Task: estimate the DFT-PBEsol result for LaLuY2O6 (space group Pm).
Answer: formation energy -3.54 eV atom⁻¹

Q: What does PET-OMat-S (machine-learned potential) give for tetragonal Ca₂EuZn₂Ga intermetallic (space group I4/mmm)?
A: The formation energy is -0.33 eV atom⁻¹.

Task: estimate the PET-OMat-S (machine-learned potential) result for tetragonal MgMoCu₂ intermetallic (space group P4/mmm).
Answer: atomic volume 14.3 A^3/atom

Task: estimate the DFT-PBEsol result for monoclinic ordered Hg₀.₅Zn₀.₅S (space group Cm).
Answer: formation energy -0.50 eV atom⁻¹

Q: What does DFT-PBEsol give for Nb2Ta2CN3 (space group P3m1)?
A: The bulk modulus K is 331 GPa.

Q: What does DFT-PBEsol give for cubic NiLi₇ intermetallic (space group Fm-3m) (remark: without LO-TO splitting)?
A: The ω_max(Γ) is 456 cm⁻¹.

Q: What does DFT-r2SCAN give for BaCu2GeS3Se (space group P1) (+1% biaxial strain in the (100) plane)?
A: The cell length a is 6.176 Å, the length of lattice vector b is 6.327 Å, the lattice parameter c is 6.352 Å, the calculated density is 4.564 g/cm³, the mean nearest-neighbor separation is 2.390 Å and the shortest S–neighbor distance in the first coordination shell is 2.228 Å.

Q: What does LDA+U give for tetragonal CuAl₂AsSe₂ (space group I-4m2)?
A: The calculated minimum direct energy gap is 1.067 eV.

Q: What does optPBE-vdW give for tetragonal calcium hafnium sulfide Ca₂HfS₄ (space group I4/mmm)?
A: The formation energy is -1.87 eV atom⁻¹.

Q: What does rVV10 give for monoclinic NbW₂S₄Te₂ (space group Cm) (P = 4.5 GPa)?
A: The DOS within ~0.2 eV of EF is 0.446 states/eV per atom.

Q: What does PET-OMat-S (machine-learned potential) give for trigonal VNbMo₄ intermetallic (space group P-3m1)?
A: The formation energy is -0.08 eV atom⁻¹.

Q: What does rVV10 give for Zr2TiSnS6Se2 (space group Cm)?
A: The atomic volume is 23.5 A^3/atom.

Task: estimate the MACE-MPA-0 (machine-learned potential) result for cubic Nb₂CrFe intermetallic (space group Fm-3m).
Answer: bulk modulus K 212 GPa

Task: estimate the DFT-r2SCAN result for GdNbO4 (space group I41/amd) (on the lattice of GdVO4).
Answer: lowest q = 0 optical phonon frequency ν_opt (minus sign if imaginary) -92.30 cm⁻¹

Q: What does r2SCAN+D3(BJ) give for trigonal Hf₃SSe₄Te (space group P3m1) (-0.5% axial strain in the [11-20] direction)?
A: The average transverse strain is 0.098 %.

Q: What does TASK give for CsKPdO2 (space group C2/m)?
A: The effective mass of electrons is 2.31 m0.

Task: estimate the DFT-r2SCAN result for monoclinic ZrTa₂W₃ intermetallic (space group P2/m).
Answer: e-ph coupling constant 0.722 and electron mean free path at 300 K 4.814 nm

Q: What does MACE-MPA-0+D3(BJ) (machine-learned potential) give for monoclinic Se₂O (space group C2)?
A: The formation energy is -0.18 eV atom⁻¹.

Task: estimate the OFR2 result for orthorhombic vanadium molybdenum niobium carbide VMoNbC₃ (space group Imm2) (remark: doubtful: it includes the strain energy of another functional's geometry).
Answer: formation energy -0.40 eV atom⁻¹

Task: estimate the DFT-r2SCAN result for rhombohedral LiCaRuGa₃ intermetallic (space group R3m) (+0.75% (0001) biaxial strain) (remark: without LO-TO splitting).
Answer: ω_max(Γ) 351 cm⁻¹

Task: estimate the WC result for rhombohedral TlBiS₂ (thallium bismuth sulfide) (space group R3m) (using the TlBiSe₂ cell parameters).
Answer: calculated Eg 1.00 eV
In the lab, unstrained TlBiS2 (R-3m) shows a band gap of 0.4 eV.

Q: What does DFT-PBEsol give for rhombohedral PbB₂ZrO₆ (space group R-3)?
A: The bulk modulus K is 112 GPa.

Q: What does DFT-HSE06 give for Ta2NbNi (space group P4/mmm)?
A: The DOS within ~0.2 eV of EF is 0.679 states/eV per atom and the Fermi-surface average of vF is 4.806 10⁵ m/s.

Task: estimate the DFT-r2SCAN result for cubic beryllium magnesium telluride BeMg₃Te₄ (space group P-43m).
Answer: atomic volume 30.8 A^3/atom

Task: estimate the LAK result for epsilon-zirconium dihydride.
Answer: calculated Eg 0.00 eV

Task: estimate the DFT-PBEsol result for Mg2SeTe (space group I-42d).
Answer: calculated minimum direct energy gap 2.253 eV

Q: What does DFT-PBEsol give for orthorhombic calcium magnesium selenide CaMgSe₂ (space group Cmcm) (remark: doubtful)?
A: The directional harmonic mean hole mass ⟨1/mh*⟩⁻¹ is 0.370 m0.

Task: estimate the DFT-HSE06 result for MoCo (space group P4/mmm) (+1% biaxial strain in the (001) plane).
Answer: atomic volume 12.6 A^3/atom

Task: estimate the DFT-r2SCAN result for rhombohedral mercury hafnium chloride HgHfCl₆ (space group R-3) (uniaxial [0001] strain of +4.5%, laterally clamped).
Answer: strain energy Es 7.484 meV/atom and tension-positive uniaxial stress 2.003 GPa

Q: What does DFT-PBEsol give for tetragonal ordered Mg₀.₇₅Zn₀.₂₅Se (space group I-42m)?
A: The ε(0) is 7.9.

Task: estimate the HSEsol result for tetragonal Ti₂FeIr₂PtAl₂ (space group P-4m2).
Answer: atomic volume 13.6 A^3/atom

Task: estimate the r2SCAN+SOC result for tetragonal Ti₃Cu₂ intermetallic (space group I4/mmm) (P = 4 GPa).
Answer: atomic volume 14.3 A^3/atom